Calculated properties

1. La4AgZn2Al in R-3m: DFT (PBEsol) (remark: without LO-TO splitting) highest optical phonon frequency at Γ 214 cm⁻¹
2. Nb3Ta2Zr in P4/mmm: PET-OMAD-S (machine-learned potential) (remark: without LO-TO splitting) highest optical phonon frequency at Γ 190 cm⁻¹
3. Ga4InAsSb4 in Imm2: DFT (PBEsol) (remark: without LO-TO splitting) highest optical phonon frequency at Γ 245 cm⁻¹
4. In5P4As in R-3m: PET-MAD-S 1.6 (machine-learned potential) (remark: without LO-TO splitting) highest optical phonon frequency at Γ 256 cm⁻¹
5. AuY2Mg in P4/mmm: DFT (PBEsol) (remark: without LO-TO splitting) highest optical phonon frequency at Γ 228 cm⁻¹
6. GaCdSbSe in R3m: DFT (PBEsol) (remark: without LO-TO splitting) highest optical phonon frequency at Γ 222 cm⁻¹
7. FeNb2 in I4/mmm: DFT (PBEsol) (remark: without LO-TO splitting) highest optical phonon frequency at Γ 246 cm⁻¹
8. Ni2Co2Fe in I4mm: r2SCAN meta-GGA (remark: without LO-TO splitting) highest optical phonon frequency at Γ 302 cm⁻¹
9. MgRa2F6 in I4/mmm: DFT (PBEsol) (remark: without LO-TO splitting) highest optical phonon frequency at Γ 536 cm⁻¹
10. Ti2TaSi3 in P2/m: DFT (PBEsol) (remark: without LO-TO splitting) highest optical phonon frequency at Γ 378 cm⁻¹
11. CuPd3Pt2 in P4/mmm: EAM (force field) (remark: without LO-TO splitting) highest optical phonon frequency at Γ 222 cm⁻¹
12. ScGaAl in Pnma: DFT (PBEsol) (remark: without LO-TO splitting) highest optical phonon frequency at Γ 312 cm⁻¹
13. Au5Pd4 in Immm: EAM (force field) (remark: without LO-TO splitting) highest optical phonon frequency at Γ 157 cm⁻¹
14. BiIn2NiPd in P3m1: MACE-MPA-0 (machine-learned potential) (remark: without LO-TO splitting) highest optical phonon frequency at Γ 149 cm⁻¹
15. Rb2K2OBr2 in I4/mmm: DFT-LDA (remark: without LO-TO splitting) highest optical phonon frequency at Γ 304 cm⁻¹
16. Ni3Ti2Si4 in Cmce: PET-OMat-S (machine-learned potential) (remark: without LO-TO splitting) highest optical phonon frequency at Γ 484 cm⁻¹
17. YPd6Zn5 in Cmmm: DFT (PBEsol) (remark: without LO-TO splitting) highest optical phonon frequency at Γ 213 cm⁻¹
18. TaRhO4 in P2/c: DFT (PBEsol) (remark: without LO-TO splitting) highest optical phonon frequency at Γ 780 cm⁻¹
19. Hf2AsP in P6_3/mmc: DFT (PBEsol) (remark: without LO-TO splitting) highest optical phonon frequency at Γ 390 cm⁻¹
20. Co3AlSi5 in C2/c: DFT (PBEsol) (remark: without LO-TO splitting) highest optical phonon frequency at Γ 397 cm⁻¹
21. AlZn2Pd6La3 in P-3m1: PET-OMAD-S (machine-learned potential) (remark: without LO-TO splitting) highest optical phonon frequency at Γ 334 cm⁻¹
22. Co2CuSrF8 in Cmmm: DFT (PBEsol) (remark: without LO-TO splitting) highest optical phonon frequency at Γ 455 cm⁻¹
23. Pb2CdSTe2 in P-3m1: DFT (PBEsol) (remark: without LO-TO splitting) highest optical phonon frequency at Γ 186 cm⁻¹
24. Ga4Se3Te3 in Cm: DFT (PBEsol) (remark: without LO-TO splitting) highest optical phonon frequency at Γ 272 cm⁻¹